Simulation summary

Compound, System, Functional, Remark, Result
non-crystalline HfO₂ carrying 6.7 OH per nm² of surface, "C atom (in CH4AlO; bonded to 3 H and Al) of the adsorbed product of the step O-AlMe2* + H2O → O-AlMe(OH)* + CH4 (earlier: AlMe3 monomer binds at O-H and loses Me as CH4), areal coverage of 0.84 per square nanometer", r2SCAN on r2SCAN+rVV10 geometries, "one small patch, and a learned potential made the glass; the product may have lower forms", "Bader charge of C (ground state) -0.63 e; Bader charge of C (with the core hole, counting its charge) -1.35 e; adsorbate's gain of Bader electrons with the core hole (which overstates the charge transfer) 0.12"
bare Cu(111), "C atom (bonded to 3 H and N; one of 6 alike) of intact adsorbed Sb(NMe2)3, coverage 1.14 per nm²", r2SCAN on r2SCAN+rVV10 geometries, -, "Bader charge of C (ground state) 0.32 e; Bader charge of C (with the core hole, counting its charge) -0.77 e; adsorbate's gain of Bader electrons with the core hole (which overstates the charge transfer) 0.61; range of the initial-state C 1s shifts over the like atoms (highest less lowest) 0.23 eV"